Computed values

## SiO2 on (001) silicon (model 3), Si atom (bonded to 1 H at 1.49 Å, 1 O at 1.62 Å and 2 Si at 2.30 to 2.32 Å; bonded to the added H; 2.6 Å into the Si from the interface) at a regular Si-Si bond with added 2 H (charge 0; 0.6 Å into the Si from the interface) in a stack
DFT-HSE06 results
remark: one small model of the interface; atoms move off their sites; a lower structure may be missing
intrinsic-atomic-orbital (IAO) charge of Si (ground state): 0.70 e

## Si4O5N2 on Si(001), Si atom (bonded to 2 O at 1.61 to 1.62 Å, 1 N at 1.83 Å and 1 Si at 2.33 Å; 2.3 Å from the defect's centre; 0.9 Å into the amorphous Si4O5N2 from the interface) at interstitial H (charge +1; 1.7 Å into the amorphous Si4O5N2 from the interface) in a stack
DFT-HSE06 results
remark: one small model of the interface
intrinsic-atomic-orbital (IAO) charge of Si (ground state): 1.28 e

## SiO2 on Si0.75Ge0.25(001) strained to Si, Si atom (bonded to 3 O at 1.58 to 1.59 Å and 1 F at 1.67 Å; bonded to the added F; 3.5 Å into the amorphous SiO2 from the interface) at an O vacancy with added F (charge +1; 1.8 Å into the amorphous SiO2 from the interface) in a stack
DFT-HSE06 results
remark: one small model of the interface; the alloy is an ordered stand-in
intrinsic-atomic-orbital (IAO) charge of Si (ground state): 1.90 e

## SiO2 on the basal planes of 4H-SiC, Si atom (bonded to 3 C at 1.80 to 1.81 Å; 2.4 Å from the defect's centre; 6.1 Å into the 4H-SiC from the interface at the Si face (0001) of 4H-SiC) at a C vacancy with 3 N in place of 3 Si beside it (charge +3; 3.7 Å into the 4H-SiC from the interface at the Si face (0001) of 4H-SiC) in a stack
DFT-HSE06 results
remark: one small model of the interface; includes a wider rearrangement of the stack; atoms move off their sites
intrinsic-atomic-orbital (IAO) charge of Si (ground state): 1.16 e